O vacancy decorated with 2 H atoms in the interfacial region of amorphous HfO2 on monolayer WS2, d_int = 1.1 Å (in a-HfO2, from interface #1) / HSE06+D3(BJ) (remark: one site in one model; the defect moves or rebonds away from this site; a lower structure may be missing; not checked against measurements) / binding energy (positive if bound) relative to 2 separate atoms of interstitial H 5.6 Å into the amorphous HfO2 (Fermi level at the CBM of monolayer WS2) -0.22 eV